r²SCAN with HSE06 band edges run on anatase titanium dioxide (#141), Ge-for-Ti substitution (GeTi) (remark: a further charge may be stable) finished: q_max (stable charge states) = 1 e
DD-r²SCAN run on monoclinic hafnium oxide, Mg–vacancy complex (MgHf–VO), on the O site with 3 Hf neighbours at a mean 2.08 Å, net spin 0 μB at charge +2 and 1 μB at charge +1 (remark: one charge is never the lowest (negative U); one vibration describes it poorly; such values missed their lab check) finished: effective harmonic phonon energy of the q = +2 potential energy curve in the +2/+1 configuration coordinate diagram = 75 meV, Huang–Rhys factor S for relaxation in charge state +1 from the geometry of charge state +2 = 130, effective harmonic phonon energy of the q = +1 potential energy curve in the +2/+1 configuration coordinate diagram = 31 meV